First-principles data

Formula & System & Method & Remark & DFT (RPBE) adsorption energy for S* [eV] \\
\hline
tetragonal spinel CuRh$_{2}$O$_{4}$(101) surface & slab: large & RPBE & relaxed again into space group Fd-3m & -0.41 \\